Computed values

crystal & space group & case & method & remark & result \\
\hline
C1 Si1 & F$\bar{4}$3m, cubic & Nb substituting for Si at the Si-core Lomer edge dislocation, Burgers vector 1/2⟨110⟩, line along ⟨110⟩, glide plane (001), core structure: 5/7 ring, one defect per 12.3 Å of line & dielectric-dependent r²SCAN hybrid on r²SCAN geometries & the same calculation in r2SCAN missed its lab check in Si; the crystal between the cell's cores is strongly sheared & binding energy to the dislocation (positive if they attract, charge +1) 1.52 eV \\
nitrogen-vacancy–fluorine complex near the interface of Si$_{3}$N$_{4}$-capped polar Al$_{0.25}$Ga$_{0.75}$N & - & in Al$_{0.25}$Ga$_{0.75}$N, 1.4 Å from the metal-polar Al$_{0.25}$Ga$_{0.75}$N(0001)/Si$_{3}$N$_{4}$ interface (no. 1) & r2SCAN & one site in one model; not checked against measurements & binding energy (positive if bound) relative to a free F atom (charge +2 before and after) 6.42 eV; binding energy (positive if bound) relative to a free F atom (charge +1 before and after) 3.92 eV; binding energy (positive if bound) relative to a free F atom (charge 0 before and after) 4.62 eV; binding energy (positive if bound) relative to a free F atom (Fermi level at the VBM of Al0.25Ga0.75N) 6.29 eV; binding energy (positive if bound) relative to a free F atom (Fermi level at mid-gap of Al0.25Ga0.75N) 5.01 eV; binding energy (positive if bound) relative to a free F atom (Fermi level at the CBM of Al0.25Ga0.75N) 4.62 eV \\
short-circuited Ta(110)/wurtzite ZnO(0001)/Ta(110) capacitor & - & 8 cation planes thick, bcc Ta strained to fit the film, single domain, at the interface that the polarization points away from & r²SCAN+rVV10 & not checked against measurements; an electrode reconstructed; an interface reacted & areal density of contacts from the film's O to the electrode's Ta 42.1 per nm²; shortest length of contacts from the film's O to the electrode's Ta 2.06 Å; mean length of contacts from the film's O to the electrode's Ta 2.11 Å; areal density of contacts from the film's Zn to the electrode's Ta 31.0 per nm²; shortest length of contacts from the film's Zn to the electrode's Ta 2.72 Å; mean length of contacts from the film's Zn to the electrode's Ta 2.95 Å \\
2H-MoS2 (P63/mmc) with N on 2.08% of the S sites (7.7×10²⁰ cm⁻³) & - & bulk layered crystal, periodic array of neutral dopants, at the undoped r2SCAN+rVV10 lattice, no spin-orbit coupling & LAK on r²SCAN+rVV10 geometries & the same calculation in HSE06 missed its lab check & calculated change in the band gap on doping (between the host-like band edges) -0.107 eV \\
amorphous In-Zn oxide (In:Zn = 1:3) & - & O atom (neighbours Zn at 2.02 Å (which has 4 O), Zn at 2.03 Å (4 O), In at 2.20 Å (5 O), In at 2.24 Å (6 O)), defect-free, quenched sample 6, 1 eV broadening, energy scale calibrated to ZnO's measured peak & r²SCAN with a full core hole & such values missed their lab check; a learned potential made the glass & onset of the O K-edge absorption (where the cross-section reaches 0.25 Mb) 531.49 eV; centroid of the O K-edge absorption (over 528 to 548 eV) 538.30 eV; peak energy of the O K-edge absorption (1st of 4 peaks) 533.3 eV; peak energy of the O K-edge absorption (2nd of 4 peaks) 535.2 eV; peak energy of the O K-edge absorption (3rd of 4 peaks) 537.9 eV; peak energy of the O K-edge absorption (4th of 4 peaks) 544.8 eV \\
α-cristobalite SiO2(101) with 4.9 single silanols per nm² & - & band of the bend of OH bonded to Si (mixed with the Si-O stretch of OH bonded to Si; motion of the slab's own bonds; the lower in wavenumber of 2 such; 4 modes per cell) at the reacting site before the step O-MoOCl3* + NH3 → O-MoOCl2(NH2)* + HCl (earlier: MoOCl4 binds at O-H and loses Cl as HCl), 1.6 nm² cell & r²SCAN+rVV10 & such values missed their lab check in r2SCAN+rVV10 & harmonic wavenumber (intensity-weighted mean) 888 cm-1 \\
beta-Ga$_{2}$O$_{3}$ & - & Be–Ti complex (Be$_\text{Ga}$–Ti$_\text{Ga}$), most stable configuration of each charge state & HSE06 & the supercell may bias an open shell's anisotropy; its two charges lie on unlike sites or axes; not checked against measurements & transition level above the valence band top at a hydrostatic volume change of -1.5% (0/-1) 4.094 eV; transition level above the valence band top at a hydrostatic volume change of +1.5% (0/-1) 4.002 eV; transition level above the valence band top at -2% biaxial strain in the (001) plane (0/-1) 4.207 eV; transition level above the valence band top at +2% biaxial strain in the (001) plane (0/-1) 3.784 eV; transition level above the valence band top at -1% strain under uniaxial stress along [100] (0/-1) 4.060 eV; transition level above the valence band top at +1% strain under uniaxial stress along [100] (0/-1) 4.031 eV \\
Al & - & vacancy-mediated Au diffusion on the Al sublattice, path: the lowest for long-range travel & r2SCAN & a rival form or path lies close; the same calculation in PBEsol missed its lab check & migration volume (positive if pressure raises the barrier) 4.2 Å³; slope of the migration barrier with tensile biaxial strain in the (111) plane (minimum over orientations) -33 meV/%; slope of the migration barrier with tensile biaxial strain in the (111) plane (maximum over orientations) -19 meV/%; slope of the migration barrier with tensile strain under uniaxial stress along [100] (minimum over orientations) -49 meV/%; slope of the migration barrier with tensile strain under uniaxial stress along [100] (maximum over orientations) 12 meV/% \\
O$_{3}$ adsorbate on a bare (001)-oriented slab of β-Mo$_{2}$N-structured tetragonal W$_{2}$N & - & intact molecule, surface coverage 0.68 nm^-2 & rev-vdW-DF2 & the same calculation in r2SCAN+rVV10 missed its lab check; the surface is metastable, as it has a lower form; at best metastable, as a reacted form is lower in r2SCAN+rVV10 & adsorption energy (negative if bound) -5.19 eV \\
non-crystalline In$_{2}$O$_{3}$ & - & In atom (bonded to 5 O; 3.64 Å from the defect) at an O vacancy holding one H (charge +1; as H on metal; the missing O was bonded to 4 In; nearest metals In at 2.0 Å, In at 2.1 Å, In at 2.2 Å, In at 2.9 Å and In at 3.5 Å) & r2SCAN & not checked against measurements; a learned potential made the glass; without the cell's charged background, about 0.2 eV higher per unit of positive charge; with the core hole its sign may differ & initial-state In 1s binding-energy shift (relative to its element's mean in the defect-free film) -0.08 eV; initial-state In 1s binding-energy shift (relative to the same atom without the defect) 0.01 eV \\
amorphous InGaO_x (In/Ga = 1/2) & - & Ga atom (bonded to 4 O; 2.93 Å from the defect) at an O vacancy holding one H (charge +1; as H on metal; the missing O was bonded to 3 Ga; nearest metals Ga at 1.9 Å, Ga at 2.3 Å, Ga at 2.7 Å, Ga at 2.9 Å and Ga at 2.9 Å) & HSE06 on r²SCAN geometries & such values missed their lab check; a learned potential made the glass & quadrupole coupling C_Q of ⁷¹Ga 23.6 MHz \\
aqueous Si-Si bond cleavage of Si(OH)$_{2}$-Si by HF plus H$_{3}$O⁺, ten-atom silicon cage capped with H, edge site, as on the (100) face (cluster model) & - & 3 additional explicit water molecules, 1 M preassociated etchant, associative pathway & ωB97M-V/C-PCM//B3LYP-D4 & this method missed its lab check; the change with temperature is unreliable; a lower path may exist & log10 of the Eyring rate per bond in s⁻¹ (80 °C, 1 mol/L of preassociated etchant) -4.0 \\
rutile GeO$_{2}$ & - & Rh substituting for Ge, charge 0, spin 1/2, about D2h symmetry, nucleus: Ge with 6 O at 1.86 to 1.91 Å, 3.45 Å from the atom with the most spin, mean of 4 alike & DD-PBE0 on HSE06 geometries & - & quadrupole coupling eQVzz/h of ⁷³Ge 17.6 MHz; net spin on the atom (in its Voronoi cell) -0.001 electrons \\
oxygen vacancy with incorporated hydrogen near the interface between amorphous ZrO$_{2}$ and the amorphous Al$_{2}$O$_{3}$ beneath it & - & 5.2 angstroms inside the Al$_{2}$O$_{3}$ (amorphous) from interface 1 & HISS & one site in one model; shallow levels aren't counted; the passivant doesn't stay bonded at the defect; a nearby site is lower; a lower state of another sort isn't counted; includes a wider rearrangement of the stack; its depth differs with its charge & stable charge with the Fermi level at the VBM of amorphous ZrO2 3 e; stable charge with the Fermi level at the CBM of amorphous ZrO2 -1 e \\
Te1 Zn1 & F$\bar{4}$3m, cubic & shear plane (111), shear direction [1$\bar{1}$0], remaining stresses zero & r2SCAN & - & strain energy (at 42% shear strain) 226.0 meV/atom; strain energy (at 45.5% shear strain) 252.4 meV/atom \\
the reaction Al(CH3)2Cl* → Al(CH3)2* + Cl* on Al/Co-terminated CoAl(110) precovered with 3.3 PF3 per nm² & - & 0.91 nm² cell & harmonic transition-state theory on RPBE//rev-vdW-DF2 & an adsorbate has partly split; the saddle is mainly another motion than the bond's breaking; may be too fast, as any rise to the separated fragments isn't counted; the reactant is unbound in this method, so this means little & log10 of the forward rate constant in s⁻¹ (200 °C) 12.6; log10 of the forward rate constant in s⁻¹ (300 °C) 12.6; log10 of the forward rate constant in s⁻¹ (400 °C) 12.5 \\
bare m-ZrO$_{2}$($\bar{1}$11) with adsorbed GeCl$_{4}$ & - & intact molecule, surface coverage 0.75 nm^-2 & r²SCAN+rVV10 & at best metastable, as a reacted form is lower in r2SCAN+rVV10 & shortest bond from adsorbate Cl to surface Zr 2.61 Å; shortest bond from adsorbate Ge to surface O 1.74 Å; largest change in Ge-Cl bond length on adsorption 0.380 Å \\
Al1 N1 & - & Si–vacancy complex (Si$_\text{Al}$–V$_\text{N}$), charge -3, spin 1/2, about Cs symmetry, nucleus: Si with 3 Al at 2.32 to 2.35 Å and 2 N at 2.65 to 2.66 Å, part of the defect and with the most spin & HSE06 & the isotropic part lacks core polarization & principal ²⁹Si hyperfine value (smallest in size) -869 MHz; principal ²⁹Si hyperfine value (middle in size) -873 MHz; principal ²⁹Si hyperfine value (largest in size) -961 MHz \\
a-InGaZnO (In:Ga:Zn = 5:1:6) & - & Zn atom (bonded to 4 O; 2.54 Å from the defect) at an O vacancy holding two H (charge +2; as one H on metal and a hydroxyl; the missing O was bonded to 2 In and 1 Ga; nearest metals Ga at 1.8 Å, In at 2.3 Å, In at 2.4 Å, Zn at 3.4 Å and Zn at 3.7 Å) & LAK on r²SCAN geometries & such values missed their lab check; a learned potential made the glass & quadrupole coupling C_Q of ⁶⁷Zn -10.5 MHz \\
clean (001) face of TiSi$_{2}$ in the C54 structure & - & surface Si atom (bonded to 2 Si and 4 Ti, and to O of the adsorbate; 0.1 Å below the adsorbate-free surface's top heavy atom) beside reacted SO2 (split into 2 × O (on Si and Ti) and S (on Si and Ti)), coverage = 0.64/nm2 & r²SCAN ΔSCF on r²SCAN+rVV10 geometries & its lab check passed, but had no case like this; the thin slab distorts; the surface is metastable, as it has a lower form; other products may be lower & core-level Si 2p3/2 binding energy (from the Fermi level, calibrated to one measured line) 99.87 eV; core-level Si 2p3/2 binding-energy shift (relative to the substrate's own line) 0.89 eV; initial-state part of the Si 2p3/2 shift (relative to the substrate's own line) 0.87 eV; final-state (screening) part of the Si 2p3/2 shift (relative to the substrate's own line) 0.02 eV \\
sapphire (Al$_{2}$O$_{3}$) & - & interstitial Al, net magnetization 1 μB (q = 0), 0 μB (q = -1), metastable geometry for q = -1 & HSE06 & a lower electronic state was found; such barriers missed their lab check, and real ones can be far lower & classical capture barrier from the configuration-coordinate curves (electron capture at charge 0) 0.14 eV; Marcus capture barrier (electron capture at charge 0) 0.11 eV \\
unsupported w-GaN(0001) film (P6_3mc, 6 cation layers) & - & 2×2 in-plane supercell, A = 35 Å², 1 OH⁻ added to the positive termination and an equal number of H⁺ to the negative one & LDA on r²SCAN+rVV10 geometries & not checked against measurements; unsure, as the film's gap is nearly or fully closed in r2SCAN+rVV10; without spin, though a triplet is lower in r2SCAN+rVV10; includes the effect of the field from its faces' net charge; it may have no barrier to the lower form; only metastable & excess energy per surface area (mean of both faces, relative to the crystal and free H2O at 0 K) 2.109 J/m²; energy relative to the bulk wurtzite (P63mc) phase and free H2O at 0 K 385.4 meV per cation; energy change from the bare film (per pair of charges put on the faces, taking up H2O, negative if favorable) -4.885 eV \\
amorphous InGaZnO4 of low density (5.53 g/cm³) & - & O atom (neighbours Ga at 1.88 Å (which has 4 O), Ga at 1.91 Å (4 O), Zn at 2.06 Å (4 O), Zn at 2.40 Å (4 O); 2.29 Å from the defect) at an O vacancy (charge 0; the missing O was bonded to 1 In, 1 Ga and 1 Zn; nearest metals Zn at 2.2 Å, In at 2.2 Å, Ga at 2.6 Å, Zn at 3.2 Å and Zn at 3.3 Å), 1 eV broadening, energy scale calibrated to ZnO's measured peak & LAK with a full core hole on r²SCAN geometries & not checked against measurements; a learned potential made the glass; it may ionize in a larger cell & peak cross-section of the O K-edge absorption (1st of 2 peaks) 1.47 Mb; peak cross-section of the O K-edge absorption (2nd of 2 peaks) 0.38 Mb \\
structurally distorted (100)-oriented cubic TaN with a bare surface & - & surface Ta atom (bonded to 5 N, and to Cl and Ti of the adsorbate; 0.5 Å below the adsorbate-free surface's top heavy atom; one of 2 alike) beside intact adsorbed TiCl4, coverage = 0.65/nm2 & r²SCAN+rVV10 & the thin slab distorts; the surface is metastable, as it has a lower form & shortest bond length Ta-N 2.22 Å; longest bond length Ta-N 2.32 Å; bond length Ta-Cl (to the adsorbate) 2.47 Å; bond length Ta-Ti (to the adsorbate) 2.79 Å \\